DFT results

Formula; Case; Method; Remark; Result
Ruddlesden-Popper Sr4Hf3O10; (001) film at +2% biaxial strain, space group P21/c, the ideal Ruddlesden-Popper cell's axes a ≤ b, single domain at 0 K and fixed strain; LDA; "not checked against measurements; the Ruddlesden-Popper cell can't hold tilts that may lower it"; "directionally averaged static relative permittivity ε_r 30.4; total (electronic + ionic) out-of-plane dielectric constant 17.8; static κ along the a axis 36.8; static relative permittivity along the b axis 36.8; static relative permittivity along the c axis 17.8"
Ge/Sn co-substituted ZrO2 (monoclinic, P21/c) with cation fractions of 6.25% and 6.25%, respectively; stress-free, one quasi-random Zr28Ge2Sn2O64 cell; r2SCAN+rVV10; -; "⟨ε^S⟩, static relative permittivity 19.7; smallest principal value of ε_r^S (static) 16.1; intermediate principal component of the static permittivity tensor (clamped) 19.7; maximum principal value of the clamped static dielectric tensor (constant strain) 23.2"
SrZrO3/BaZrO3 superlattice (perovskite structure, (111) orientation); 2 and 2 cation planes in turn, stress-free, space group P-1, pseudocubic axes a ≤ b ≤ c, single domain at 0 K and fixed strain; r2SCAN+rVV10 with PBEsol's Born charges and ε∞; not checked against measurements; "directionally averaged static relative permittivity ε_r 43.6; static dielectric constant along the stacking direction 60.0; static κ along the a axis 42.9; static relative permittivity along the b axis 44.2; static relative permittivity along the c axis 43.7"
Sc-doped monoclinic Hf0.25Zr0.75O2 (P21/c) with Sc on 12.5% of cation sites and charge-compensating vacancies on 3.12% of O sites; stress-free, one quasi-random Zr21Hf7Sc4O62 cell; r2SCAN+rVV10; -; "⟨ε^S⟩, static relative permittivity 18.4; smallest principal value of ε_r^S (static) 15.7; intermediate principal component of the static permittivity tensor (clamped) 19.3; maximum principal value of the clamped static dielectric tensor (constant strain) 20.1"
perovskite BaTiO3 with 1 Bi for Ba and 1 Li for Ba in 8 formula units; lowest arrangement found, stress-free, space group P4mm, pseudocubic axes a ≤ b ≤ c, single domain at 0 K and fixed strain; LDA; "the same calculation in r2SCAN+rVV10 missed its lab check; the cell is polar, so this may be a frozen ferroelectric's response"; "directionally averaged static relative permittivity ε_r 112; static κ along the a axis 156; static relative permittivity along the b axis 156; static relative permittivity along the c axis 22.7"
Ca/Mo co-substituted HfO2 (monoclinic, P21/c) with cation fractions of 3.12% and 3.12%, respectively; stress-free, one quasi-random Hf30CaMoO64 cell; PBEsol; -; "⟨ε^S⟩, static relative permittivity 19.1; smallest principal value of ε_r^S (static) 15.5; intermediate principal component of the static permittivity tensor (clamped) 19.9; maximum principal value of the clamped static dielectric tensor (constant strain) 21.9"
Si/Ce co-substituted Hf0.5Zr0.5O2 (monoclinic, P21/c) with cation fractions of 6.25% and 6.25%, respectively; stress-free, one quasi-random Hf14Zr14Si2Ce2O64 cell; r2SCAN; -; "⟨ε^S⟩, static relative permittivity 19.4; smallest principal value of ε_r^S (static) 16.8; intermediate principal component of the static permittivity tensor (clamped) 19.4; maximum principal value of the clamped static dielectric tensor (constant strain) 22.0"
monoclinic (P21/c) ZrO2 with Mg on 3.12% of the cation sites, compensating vacancies on 1.56% of the O sites and uncompensated vacancies on 1.56% of the O sites; stress-free, one quasi-random Zr31MgO62 cell; PBEsol; not checked against measurements; "⟨ε^S⟩, static relative permittivity 20.2; mean optical dielectric constant 5.41; smallest principal value of ε_r^S (static) 16.9; intermediate principal component of the static permittivity tensor (clamped) 21.1; maximum principal value of the clamped static dielectric tensor (constant strain) 22.5"
polar o-HfO2 with 12.5% of the cations replaced by Gd and 3.12% of the O sites left vacant as compensation; (111) film at 0% biaxial strain, one quasi-random Hf28Gd4O62 cell; r2SCAN; not checked against measurements; "⟨ε^S⟩, static relative permittivity 22.5; clamped out-of-plane dielectric constant of the film (static) 22.1; mean optical dielectric constant 4.59; ε_a at fixed strain (static, long axis) 19.7; ε_22^S (static) 23.4; static relative permittivity ε_r along the polar c-axis at constant strain 24.6"
Ca/Ta co-substituted HfO2 (monoclinic, P21/c) with cation fractions of 3.12% and 6.25%, respectively; stress-free, one quasi-random Hf29Ta2CaO64 cell; r2SCAN+rVV10; -; "⟨ε^S⟩, static relative permittivity 17.8; smallest principal value of ε_r^S (static) 14.4; intermediate principal component of the static permittivity tensor (clamped) 18.7; maximum principal value of the clamped static dielectric tensor (constant strain) 20.4"
rutile TiO2 with 2 Ti replaced by Mg and 4 by Sb in a supercell of 12 formula units; lowest arrangement found, stress-free, space group Pmmn, the ideal rutile cell's axes a ≤ b, single domain at 0 K and fixed strain; PBEsol; "the same calculation in r2SCAN+rVV10 missed its lab check; undoped rutile TiO2 comes out much too soft"; "directionally averaged static relative permittivity ε_r 36.7; static κ along the a axis 43.8; static relative permittivity along the b axis 43.8; static relative permittivity along the c axis 22.5"
Sr/Ta co-substituted HfO2 (monoclinic, P21/c) with cation fractions of 6.25% and 12.5%, respectively; stress-free, one quasi-random Hf26Ta4Sr2O64 cell; r2SCAN; -; "⟨ε^S⟩, static relative permittivity 19.3; smallest principal value of ε_r^S (static) 15.4; intermediate principal component of the static permittivity tensor (clamped) 20.6; maximum principal value of the clamped static dielectric tensor (constant strain) 22.0"
FE o-phase HfO2 (Pca2_1) containing substitutional La (12.5% of cations, filling adjacent bc cation planes in turn) and compensating O vacancies (3.12% of O sites); stress-free, Hf28La4O62 cell; LDA; -; "⟨ε^S⟩, static relative permittivity 24.4; ε_a at fixed strain (static, long axis) 20.6; ε_22^S (static) 25.6; static relative permittivity ε_r along the polar c-axis at constant strain 26.9"
non-centrosymmetric orthorhombic Pca21 Hf0.5Zr0.5O2 co-substituted with N on 3.12% of the anion positions and F on 3.12% of the anion positions; stress-free, one quasi-random Hf16Zr16O60N2F2 cell; HSE06; -; "⟨ε^S⟩, static relative permittivity 22.3; ε_a at fixed strain (static, long axis) 19.6; ε_22^S (static) 23.3; static relative permittivity ε_r along the polar c-axis at constant strain 24.0"
Sr-doped monoclinic HfO2 (P21/c) with 3.12% of cation sites doped, charge-compensating O vacancies on 1.56% of O sites and uncompensated O vacancies on a further 1.56%; stress-free, one quasi-random Hf31SrO62 cell; r2SCAN+rVV10; not checked against measurements; "⟨ε^S⟩, static relative permittivity 17.5; mean optical dielectric constant 4.70; smallest principal value of ε_r^S (static) 14.4; intermediate principal component of the static permittivity tensor (clamped) 18.4; maximum principal value of the clamped static dielectric tensor (constant strain) 19.6"
16-formula-unit rock-salt MgO supercell with 4 B_Mg and 2 V_Mg; lowest arrangement found, stress-free, space group Cm, pseudocubic axes a ≤ b ≤ c, single domain at 0 K and fixed strain; LDA; "the same calculation in r2SCAN+rVV10 missed its lab check; the rock-salt cell is partly reconstructed; r2SCAN+rVV10 misses the rise in permittivity seen in real (Be,Mg)O films"; "directionally averaged static relative permittivity ε_r 7.44; static κ along the a axis 7.34; static relative permittivity along the b axis 7.34; static relative permittivity along the c axis 7.63"
polar o-Hf0.25Zr0.75O2 with 6.25% of the cations replaced by Sr and 3.12% of the O sites left vacant as compensation; stress-free, one quasi-random Zr23Hf7Sr2O62 cell; PBEsol; -; "⟨ε^S⟩, static relative permittivity 25.7; ε_a at fixed strain (static, long axis) 22.9; ε_22^S (static) 26.4; static relative permittivity ε_r along the polar c-axis at constant strain 27.9"
rutile-type TiO2–HfO2 superlattice with (100) interfaces; 7 and 1 cation planes in turn, stress-free, space group P2/m, the ideal rutile cell's axes, single domain at 0 K and fixed strain; LDA; "the same calculation in r2SCAN+rVV10 missed its lab check; the rutile cell can't hold a distortion that may lower it; functionals disagree on whether it's polar; undoped rutile TiO2 comes out much too soft"; "directionally averaged static relative permittivity ε_r 405; static dielectric constant along the stacking direction 124; static κ along the a axis 124; static relative permittivity along the b axis 163; static relative permittivity along the c axis 930"
Sn-doped tetragonal ZrO2 (P42/nmc) with 6.25% of the cation sites substituted; clamped to the polar phase's (111) plane at 0% biaxial strain, in its own lowest orientation, one quasi-random Zr30Sn2O64 cell; PBEsol; the same calculation in r2SCAN+rVV10 missed its lab check; "⟨ε^S⟩, static relative permittivity 57.0; static κ normal to the film at fixed strain, fourfold axis about 55° off the film normal 59.9; smallest principal value of ε_r^S (static) 23.0; intermediate principal component of the static permittivity tensor (clamped) 68.7; maximum principal value of the clamped static dielectric tensor (constant strain) 79.2"
tetragonal (P42/nmc) HfO2 co-doped with 6.25 at.% Sr and 12.5 at.% Nb (cation basis); stress-free, one quasi-random Hf26Nb4Sr2O64 cell; LDA; "the same calculation in r2SCAN+rVV10 missed its lab check; the tetragonal cell is distorted, and is tetragonal only on average; linear only in small fields; functionals disagree widely"; "⟨ε^S⟩, static relative permittivity 66.5; smallest principal value of ε_r^S (static) 19.7; intermediate principal component of the static permittivity tensor (clamped) 41.1; maximum principal value of the clamped static dielectric tensor (constant strain) 138.8"
perovskite BaZrO3 with 6 Sn for Zr in 8 formula units; one quasi-random cell, stress-free, space group P4/mmm, pseudocubic axes a ≤ b ≤ c, single domain at 0 K and fixed strain; PBEsol; "the same calculation in r2SCAN+rVV10 missed its lab check; its symmetry isn't settled"; "directionally averaged static relative permittivity ε_r 25.8; static κ along the a axis 25.3; static relative permittivity along the b axis 25.3; static relative permittivity along the c axis 26.6"
perovskite-type NaTaO3; (111) film at +2% biaxial strain, space group P21/c, pseudocubic axes a ≤ b ≤ c, single domain at 0 K and fixed strain; LDA; "the same calculation in r2SCAN+rVV10 missed its lab check; the soft mode is very sensitive to the pseudopotentials"; "directionally averaged static relative permittivity ε_r 185; total (electronic + ionic) out-of-plane dielectric constant 144; static κ along the a axis 160; static relative permittivity along the b axis 160; static relative permittivity along the c axis 234"
Si,Ti-codoped polar orthorhombic ZrO2 (Pca2₁) with 3.12% Si and 3.12% Ti on the cation sites; stress-free, one quasi-random Zr30SiTiO64 cell; r2SCAN; "the polar phase is strongly distorted; linear only in small fields"; "⟨ε^S⟩, static relative permittivity 39.9; ε_a at fixed strain (static, long axis) 20.2; ε_22^S (static) 36.7; static relative permittivity ε_r along the polar c-axis at constant strain 62.9"
La/V co-substituted HfO2 (monoclinic, P21/c) with cation fractions of 3.12% and 3.12%, respectively; stress-free, one quasi-random Hf30LaVO64 cell; r2SCAN+rVV10; -; "⟨ε^S⟩, static relative permittivity 19.7; smallest principal value of ε_r^S (static) 15.4; intermediate principal component of the static permittivity tensor (clamped) 21.1; maximum principal value of the clamped static dielectric tensor (constant strain) 22.7"
perovskite BaTiO3; (001) film clamped to the lattice of LaNiO3, space group P4mm, pseudocubic axes a ≤ b, single domain at 0 K and fixed strain; LDA; "the same calculation in r2SCAN+rVV10 missed its lab check; the cell is polar, so this may be a frozen ferroelectric's response"; "directionally averaged static relative permittivity ε_r 32.0; total (electronic + ionic) out-of-plane dielectric constant 17.2; static κ along the a axis 39.4; static relative permittivity along the b axis 39.4; static relative permittivity along the c axis 17.2"
perovskite CaTiO3 with 2 Gd for Ca and 1 Ca vacancy in 8 formula units; lowest arrangement found, stress-free, space group Pm, pseudocubic axes a ≤ b ≤ c, single domain at 0 K and fixed strain; PBEsol; "the same calculation in r2SCAN+rVV10 missed its lab check; the perovskite cell's tilts and polarity may come from its cation order; the cell is polar, so this may be a frozen ferroelectric's response; r2SCAN+rVV10 overestimates undoped CaTiO3's permittivity"; "directionally averaged static relative permittivity ε_r 92.7; static κ along the a axis 111; static relative permittivity along the b axis 109; static relative permittivity along the c axis 58.2"
tetragonal P42/nmc Hf0.5Zr0.5O2 co-doped with Ga on 3.12% of cation sites and F on 1.56% of anion sites; stress-free, one quasi-random Zr16Hf15GaO63F cell; PBEsol; "the same calculation in r2SCAN+rVV10 missed its lab check; functionals disagree widely"; "⟨ε^S⟩, static relative permittivity 61.5; smallest principal value of ε_r^S (static) 19.0; intermediate principal component of the static permittivity tensor (clamped) 77.1; maximum principal value of the clamped static dielectric tensor (constant strain) 88.5"
Sr-doped monoclinic ZrO2 (P21/c) with 3.12% of cation sites doped, charge-compensating O vacancies on 1.56% of O sites and uncompensated O vacancies on a further 1.56%; stress-free, one quasi-random Zr31SrO62 cell; LDA; not checked against measurements; "⟨ε^S⟩, static relative permittivity 19.7; mean optical dielectric constant 5.60; smallest principal value of ε_r^S (static) 16.1; intermediate principal component of the static permittivity tensor (clamped) 20.7; maximum principal value of the clamped static dielectric tensor (constant strain) 22.5"
rutile TiO2 with 1 Ti replaced by Y and 1 O by Cl in a supercell of 16 formula units; lowest arrangement found, stress-free, space group Cm, the ideal rutile cell's axes a ≤ b, single domain at 0 K and fixed strain; r2SCAN+rVV10 with PBEsol's Born charges and ε∞; "this method missed its lab check; the rutile cell can't hold a distortion that may lower it; a very soft mode makes the permittivity uncertain along one axis; the cell is polar, so this may be a frozen ferroelectric's response; undoped rutile TiO2 comes out much too soft"; "directionally averaged static relative permittivity ε_r 122; static κ along the a axis 120; static relative permittivity along the b axis 120; static relative permittivity along the c axis 126"
P21/c Hf0.5Zr0.5O2 co-doped with 3.12% La on the cation sublattice and 1.56% H on the anion sublattice; stress-free, one quasi-random Zr16Hf15LaO63H cell; HSE06; -; "⟨ε^S⟩, static relative permittivity 18.5; smallest principal value of ε_r^S (static) 15.6; intermediate principal component of the static permittivity tensor (clamped) 19.1; maximum principal value of the clamped static dielectric tensor (constant strain) 20.7"
rock-salt MgO with 1 Sc and 1 Li on Mg sites in a 16-formula-unit supercell; lowest arrangement found, stress-free, space group I4/mmm, pseudocubic axes a ≤ b ≤ c, single domain at 0 K and fixed strain; PBEsol; "the same calculation in r2SCAN+rVV10 missed its lab check; r2SCAN+rVV10 misses the rise in permittivity seen in real (Be,Mg)O films"; "directionally averaged static relative permittivity ε_r 11.4; static κ along the a axis 11.3; static relative permittivity along the b axis 11.3; static relative permittivity along the c axis 11.6"
tetragonal (P42/nmc) ZrO2 doped with Mg on 3.12% of the cation sites, with compensating vacancies on 1.56% and uncompensated vacancies on 3.12% of the O sites; stress-free, one quasi-random Zr31MgO61 cell; PBEsol; the same calculation in r2SCAN+rVV10 missed its lab check; "⟨ε^S⟩, static relative permittivity 51.8; smallest principal value of ε_r^S (static) 21.6; intermediate principal component of the static permittivity tensor (clamped) 62.3; maximum principal value of the clamped static dielectric tensor (constant strain) 71.5"